| crystal | case | method | atomic spin population (Voronoi partitioning) [electrons] |
|---|---|---|---|
| diamond cubic silicon | Os_i center, charge 0, spin 1, about Td symmetry, nucleus: Si with 4 Si at 2.35 to 2.36 Å, 4.51 Å from the atom with the most spin, mean of 12 alike | r2SCAN on HSE06 geometries | 0.016 |